clean Ru(0001), reaction MoO2(acac)2 → MoO2(acac)* + acac* (MoO2(acac)2 = bis(acetylacetonato)dioxomolybdenum), simulation cell cross-section 1.57 nm²
functional: r2SCAN+rVV10
remark: an unconfirmed saddle
lower bound on the transition state's imaginary frequency: 121 cm-1

bare Co(0001), reaction C4H7O* + H2 → butanal + H* at a full inhibitor layer of butanal (bound by butanal → C4H7O* + ½ H2; 6.1 per nm²), 1.47 nm² cell
functional: r2SCAN+rVV10
remark: the reference surface relaxed to a lower form; the surface rearranged as it relaxed
lower bound on the transition state's imaginary frequency: 397 cm-1
zero-point correction to the transition-state energy (relative to the separated reactants): 0.10 eV